Calculated properties

crystal, symmetry, case, method, remark, result
orthorhombic LaGaO3, Pnma, (121) surface, "band alignment (HSE06, as a correction to r²SCAN)", -, "E_CBM − E_CBM(GaN) at the HSE06 level 1.18 eV; HSE06 valence band offset (hole barrier) from GaN 1.07 eV; lower of the electron and hole barriers from GaN (HSE06, most stable facet) 1.07 eV"
(10-1)-oriented La2B4O9 surface, "P-1, #2", -, "band alignment (HSE06, as a correction to r²SCAN)", about 1.4 eV more on a face of like energy, E_CBM − E_CBM(GaN) at the HSE06 level 2.10 eV
(010)-oriented orthorhombic PrScO3 surface, -, against: GaN, "band alignment (HSE06, as a correction to r²SCAN)", 4f levels left out, E_CBM − E_CBM(GaN) at the HSE06 level 3.95 eV; HSE06 valence band offset (hole barrier) from GaN -1.04 eV; HSE06 limiting barrier height for carriers from GaN -1.04 eV
(010)-oriented BeGeN2 surface, "Pna21, #33", against: GaN, "band alignment (HSE06, as a correction to r²SCAN+rVV10)", -, E_CBM − E_CBM(GaN) at the HSE06 level 1.33 eV; HSE06 valence band offset (hole barrier) from GaN 0.48 eV; HSE06 limiting barrier height for carriers from GaN 0.48 eV
(110)-oriented Ca2V2O7 surface, "C2/m, #12", against: GaN, "band alignment (HSE06, as a correction to r²SCAN)", -, "E_CBM − E_CBM(GaN) at the HSE06 level 0.13 eV; HSE06 valence band offset (hole barrier) from GaN 1.58 eV; lower of the electron and hole barriers from GaN (HSE06, most stable facet) 0.13 eV"